{"compound": "SrCa2F6", "space_group": "I4/mmm, tetragonal", "system": "+1.5% uniaxial strain along [100]", "method": "HSE06@PBE", "theoretical band gap [eV]": 9.20}